{"formula": "MoPd₂Si₃", "sg": "Pmc2₁", "xc": "DFT (PBEsol)", "remark": "without LO-TO splitting", "top optical phonon [cm-1]": 420}
{"formula": "Zr3VTe8", "sg": "R-3m", "xc": "rVV10", "remark": "without LO-TO splitting", "top optical phonon [cm-1]": 211}
{"formula": "Nb₆Mn₇", "sg": "R3̄m", "xc": "PET-OMat-S (machine-learned potential)", "remark": "without LO-TO splitting", "top optical phonon [cm-1]": 284}
{"formula": "LaCoBC", "sg": "P4/nmm", "xc": "PET-OMat-S (machine-learned potential)", "remark": "without LO-TO splitting", "top optical phonon [cm-1]": 968}
{"formula": "Sc₃NiZn₂", "sg": "P4/mmm", "xc": "DFT (PBEsol)", "remark": "without LO-TO splitting", "top optical phonon [cm-1]": 256}
{"formula": "Co₄PtNi₄", "sg": "I4/mmm", "xc": "EAM (force field)", "remark": "without LO-TO splitting", "top optical phonon [cm-1]": 282}
{"formula": "Ta₄WMn₅", "sg": "P4/mmm", "xc": "PET-OMat-S (machine-learned potential)", "remark": "without LO-TO splitting", "top optical phonon [cm-1]": 281}
{"formula": "ScMnGe", "sg": "P4/nmm", "xc": "DFT (r2SCAN)", "remark": "doubtful; without LO-TO splitting", "top optical phonon [cm-1]": 250}
{"formula": "Ge₄C", "sg": "C2/m", "xc": "DFT (r2SCAN)", "remark": "without LO-TO splitting", "top optical phonon [cm-1]": 654}
{"formula": "SrPd₂P₄", "sg": "I4/mmm", "xc": "DFT (PBEsol)", "remark": "without LO-TO splitting", "top optical phonon [cm-1]": 521}
{"formula": "BiSb₅SeTe₈", "sg": "Cm", "xc": "PET-MAD-S 1.6+D3(BJ) (machine-learned potential)", "remark": "without LO-TO splitting", "top optical phonon [cm-1]": 181}
{"formula": "SnSi₂Ge₃", "sg": "C2/m", "xc": "SevenNet-0 (machine-learned potential)", "remark": "without LO-TO splitting", "top optical phonon [cm-1]": 388}